First-principles data

Compound; Symmetry; System; Functional; Remark; Result; experimental value
P adlayer on IrSi(011) with Si termination, indexed with b < a < c; -; surface cell area 1.57 nm²; rev-vdW-DF2; lies above a mixture of thinner and denser layers in rev-vdW-DF2; "work function (2.5 per nm²) 4.96 eV; mean Bader charge per adsorbate (2.5 per nm²) -0.55 e; work function (12.7 per nm²) 5.10 eV; mean Bader charge per adsorbate (12.7 per nm²) -0.13 e"; -
bimolecular gas-phase addition step SiH4 + VOCl3 → VH(SiH3O)Cl3; -; -; ωB97M-V//ωB97X-D3(BJ); not checked against measurements; activation enthalpy at 298 K (from separated reactants, singlet path) 105.9 kJ/mol; -
hydroxylated monoclinic ZrO2(-111), with 4.5 bridging OH per nm²; -; "reaction O-H* + MoCl5 → O-MoCl4* + HCl at a full inhibitor layer of aniline (bound by aniline + OH* → C6H6N* + H2O; 2.3 per nm²), 1.33 nm² cell"; optB88-vdW//r2SCAN+rVV10; "not checked against measurements; from a constrained structure, not a true saddle"; "transition-state energy (relative to the separated reactants) -0.58 eV; activation barrier (from the adsorbed state) 1.26 eV; shift of the transition-state energy by the inhibitor (inhibited less uninhibited surface, each at its best site) 1.29 eV"; -
wurtzite GaN with Zr on 12.5% of the cation sites and compensating vacancies on 4.17% of the cation sites; -; stress-free, one quasi-random Ga40Zr6N48 cell, lowest unconstrained path found for polarization reversal in 48 formula units; r2SCAN; not checked against measurements; switching barrier 82.4 meV per formula unit; -
0.25 ML O(hcp)/Ru(0001)-(2×2); -; "surface Ru atom (bonded to 9 Ru, and to O of the adsorbate; 1.2 Å below the adsorbate-free surface's top heavy atom; one of 3 alike) beside reacted RuO4 (split into O2Ru (on Ru) and 2 × O (on Ru)), θ = 0.99 nm⁻²"; r2SCAN on r2SCAN+rVV10 geometries; other products may be lower; "Bader charge of Ru (ground state) 0.27 e; Bader charge of Ru (with the core hole, counting its charge) -0.05 e; range of the initial-state Ru 3d5/2 shifts over the like atoms (highest less lowest) 0.11 eV"; -
Σ51 (117)[1-10] symmetric tilt grain boundary in bcc W; -; -; LAK + Landauer transport; the same calculation in r2SCAN missed its lab check; "specific resistance 1.26 fΩ m²; mean electron reflection probability 49.4 %; Landauer conductance per area 0.3920 ×10¹⁵ S/m²"; -
C2H5* on Mo(110); -; surface cell area 1.12 nm²; rev-vdW-DF2; -; "work function (0.9 per nm²) 4.29 eV; mean Bader charge per adsorbate (0.9 per nm²) -0.49 e; work function (1.8 per nm²) 3.85 eV; mean Bader charge per adsorbate (1.8 per nm²) -0.51 e; work function (2.7 per nm²) 3.49 eV; mean Bader charge per adsorbate (2.7 per nm²) -0.53 e"; -
reaction GaF3(py)(g) + e⁻ → GaF3⁻(g) + C5H5N(g); -; py: pyridine; B2GP-PLYP-D3(BJ)//ωB97X-D3(BJ); not checked against measurements; thermochemical threshold energy at 0 K -0.01 eV; -
Si-doped m-Hf0.5Zr0.5O2 (P21/c), 6.25 cat% Si; -; film constrained in plane to the (001) net of the polar phase, biaxially strained by +3%, own lowest-energy orientation, alloy modeled by one Hf15Zr15Si2O64 SQS; r2SCAN+rVV10; -; "mean Bader charge of Si 3.29 e; mean Bader charge of Hf 2.73 e; mean Bader charge of Zr 2.68 e; mean Bader charge of O -1.37 e"; -
the aqueous half-reaction [RuO2F(OH)(H2O)] + H2O + 2 e⁻ ⇌ [RuF(OH)5]²⁻; -; -; ωB97M-V/C-PCM//B3LYP-D4 with no outer waters and a literature proton hydration energy; "the same calculation in ωB97M-V/SMD missed its lab check; a species may have a lower form"; standard reduction potential vs SHE 0.80 V; -
tetragonal (P42/nmc) ZrO2 with Sr on 6.25% of the cation sites and compensating vacancies on 3.12% of the O sites; -; clamped to the polar phase's (001) plane at -2% biaxial strain, in its own lowest orientation, one quasi-random Zr30Sr2O62 cell; PBEsol; not checked against measurements; calculated band gap (counting any defect levels) 4.0 eV; -
amorphous phase of In-Ga-Zn-O with 3:1:1 cation stoichiometry; -; "O atom (of a hydroxyl; neighbours In at 2.16 Å (which has 5 O), In at 2.27 Å (6 O); H at 0.980 Å; 0.98 Å from the defect) at interstitial H (charge -1; as a hydroxyl; nearest metals In at 2.7 Å, In at 2.7 Å, In at 2.9 Å, In at 3.0 Å and Ga at 3.0 Å)"; r2SCAN; "not checked against measurements; a learned potential made the glass; metals trap two of the electrons, and in HSE06 such forms are almost never as stable as charge +1; without the cell's charged background, about 0.2 eV higher per unit of positive charge; with the core hole its sign may differ"; "initial-state O 1s binding-energy shift (relative to its element's mean in the defect-free film) 0.58 eV; initial-state O 1s binding-energy shift (relative to the same atom without the defect) 0.96 eV"; -
amorphous Si3N4 surface with 4.3 F atoms and 4.3 NH groups per nm²; -; reaction F* + HfCl4 → Cl* + HfFCl3, 1.16 nm² supercell, gas pressure 10 Pa; transition-state theory on rev-vdW-DF2//r2SCAN+rVV10; "this method missed its lab check on sticking probabilities; its edge-sharing tetrahedra may be unusually reactive; one patch of a glass that a learned potential made; the slab has a lower form"; "log10 of the net rate per site in s⁻¹, ignoring competing reactions (150 °C) -5.3; log10 of the net rate per site in s⁻¹, ignoring competing reactions (250 °C) -4.4; log10 of the net rate per site in s⁻¹, ignoring competing reactions (350 °C) -3.9; log10 of the net rate per site in s⁻¹, ignoring competing reactions (450 °C) -3.4"; -
the transition state of the gas-phase ligand exchange NiCl2 + Si2H6 → NiHCl + SiH3SiH2Cl; -; triplet path; ωB97X-D3(BJ); -; "Si-Cl distance (forming bond) 2.29 Å; Si-Cl Mayer bond order (forming bond) 0.69"; -
dehydrated a-SiO2 (strained, exposed Si sites, 1.4 free OH nm⁻²); -; O atom (bonded to C, and to Si of the surface) of intact adsorbed HCOOH, θ = 0.69 nm⁻²; r2SCAN ΔSCF on r2SCAN+rVV10 geometries; "its lab check passed, but had no case like this; one small patch, and a learned potential made the glass; the surface is metastable, as it has a lower form; at best metastable, as a reacted form is lower"; initial-state part of the O 1s shift (relative to the substrate's own line) 2.72 eV; -
a free-standing (001) film of 6 cation layers cut from monoclinic (P21/c) HfO2; -; with 2 H2O taken up on each face per 26 Å² cell; r2SCAN+rVV10; not checked against measurements; "change from the bulk in the spacing between cation layers 1 and 2 (counted from the surface, mean of both faces) 1.0 %; change from the bulk in the spacing between cation layers 2 and 3 (counted from the surface, mean of both faces) 0.0 %; change from the bulk in the spacing between cation layers 3 and 4 (counted from the surface, mean of both faces) 0.1 %"; -
Pca2_1 Hf0.5Zr0.5O2:(Y,Ge) with 12.5% Y and 6.25% Ge on the cation sublattice and 3.12% charge-compensating V_O on the O sublattice; -; zero stress, one Hf13Zr13Y4Ge2O62 special quasirandom structure (SQS); r2SCAN+rVV10; -; "effective coordination number of Y 6.8; mean bond length of Y 2.283 Å; effective coordination number of Hf 6.4; mean bond length of Hf 2.119 Å; effective coordination number of Zr 6.4; mean bond length of Zr 2.138 Å"; -
amorphous Al2O3 with 7.2 OH per nm²; -; "reaction CH3O3S* + H2 → MeSO3H + H* at a full inhibitor layer of methanesulfonic acid (bound by MeSO3H + OH* → CH3SO3* + H2O; 3.6 per nm²), 1.11 nm² cell, gas at 10 Pa"; transition-state theory on ωB97M-V//r2SCAN+rVV10; "r2SCAN+rVV10 missed its lab check on layers' densities and losses; a lower path may exist; one patch of a glass that a learned potential made; the loss may only thin the layer; the reference surface relaxed to a lower form; the slab has a lower form"; "log10 of the net rate per site in s⁻¹, ignoring competing reactions (150 °C) -25.5; log10 of the net rate per site in s⁻¹, ignoring competing reactions (250 °C) -19.2; log10 of the net rate per site in s⁻¹, ignoring competing reactions (350 °C) -15.2; log10 of the net rate per site in s⁻¹, ignoring competing reactions (450 °C) -12.5"; -
an isolated pair of neutral Co and Ta atoms; -; lowest electronic state found; scalar-relativistic r2SCAN; -; "energy of the next electron configuration found above the lowest (1.6 Å apart) 0.20 eV; energy of the next electron configuration found above the lowest (1.8 Å apart) 0.24 eV; energy of the next electron configuration found above the lowest (2 Å apart) 0.24 eV"; -
gaseous CH3CHNHC(CH3)NCH(CH3)2; -; -; ωB97M-V//ωB97X-D3(BJ); not checked against measurements; adiabatic electron affinity 0.21 eV; -
4-layer stack of InSe in AbbA BccB CbbC BaaB stacking; -; stacking listed bottom to top, anions in uppercase; rev-vdW-DF2; not checked against measurements; "valence band maximum relative to the vacuum above -5.648 eV; conduction band minimum relative to the vacuum above -5.038 eV"; -
Si52N56H16 model of Si-rich a-SiN:H with 13% hydrogen content; -; reaction Si-Si + H2O → Si-OH + H-Si of one molecule with one Si-Si bond, selected typical bond: 2.5 Å, target Si coordination: 3 N and 1 Si, leaving Si coordination: 3 N and 1 Si, angles to the bond at the leaving atom: 81°, 109°, 133°; PBE0-D3(BJ) on r2SCAN+rVV10 geometries; "the same calculation in r2SCAN+rVV10 missed its lab check on reaction energies; the glass is a bond-switching model; the attacked bond doesn't fully break"; reaction energy (from the free gas and the empty glass, negative if favourable) -0.49 eV; -
gas-phase reaction B(OEt)3 + H2O → B(OH)(OEt)2 + EtOH; -; -; CCSD(T)//PBE0-D3(BJ); "not checked against measurements; the barrier from the reactants' complex may be much higher"; activation enthalpy at 298 K (one step, from separated reactants) 95.7 kJ/mol; -
Co; No. 225; interstitial O-O pair, supercell size: 108 sites; PBEsol on rescaled r2SCAN geometries; not checked against measurements; binding energy (of the most stable configuration found, positive if they attract) 0.161 eV; -
wz-AlN with a cation-site Gd concentration of 33.3%; -; biaxially strained (-2%) (0001) film, single Al32Gd16N48 SQS, coherent polarization reversal through the layered hexagonal phase; r2SCAN+rVV10; not checked against measurements; "switching barrier 473.5 meV per formula unit; energy of the reversed state relative to the start, with the dopants left in place 5.1 meV per formula unit"; -
NiSi2(331) surface; No. 225; outer planes as cut: Si/Si/Ni/Si at depths of 0.0/0.6/0.9/1.2 Å; RPBE//rev-vdW-DF2; not checked against measurements; work function 4.8 eV; NiSi2 (Fm-3m): work function 5.03 eV
gas-phase reaction HCl → Cl + H; -; -; RPBE//PBE0-D3(BJ); not checked against measurements; reaction enthalpy at 298 K 415.2 kJ/mol; -
the reaction SiF3CH3* → SiF2CH3* + F* on Si-terminated MnP-type RhSi(011) (axes b < a < c); -; -; r2SCAN+rVV10//rev-vdW-DF2; the same calculation in rev-vdW-DF2 missed its lab check; "activation barrier from the adsorbed reactant 0.74 eV; energy of the transition state relative to the gas-phase reactant 0.35 eV"; -
the gas-phase dissociative ionization e⁻ + CH3CF2CH3 → CH3CFCH3⁺ + F + 2 e⁻; -; parent molecule: 2,2-difluoropropane; PBE0-D3(BJ)//ωB97X-D3(BJ); -; thermochemical threshold energy at 0 K 12.13 eV; -
an adlayer of CN on Al-terminated Al3Ta(110); -; 1.4 nm² cell; RPBE//rev-vdW-DF2; "not checked against measurements; the surface itself rearranges; may be far too high, as forms that rebuild the surface were set aside"; mean formation energy per adsorbate (7.2 per nm², against CH4(g), NH3(g) and H2(g)) 2.73 eV; -
Ir; No. 225; freestanding 3.11 nm (111) film, thickness: 14 atomic layers, adsorbate: H (ordered, top side only), coverage: 7.8 atoms/nm²; r2SCAN; not checked against measurements; adsorption energy per H atom (against ½ H2, negative if bound, without zero-point energy) -0.52 eV; -
amorphous phase of In-Ga-Zn-O with 5:1:3 cation stoichiometry; -; "O atom (bonded to 3 In; 2.81 Å from the defect) at an O vacancy holding one H (charge +1; as H on metal; the missing O was bonded to 3 In and 1 Zn; nearest metals Zn at 1.8 Å, In at 2.2 Å, In at 2.3 Å, In at 2.5 Å and In at 3.6 Å)"; LAK on r2SCAN geometries; "such values missed their lab check; a learned potential made the glass"; quadrupole coupling C_Q of ¹⁷O 4.46 MHz; -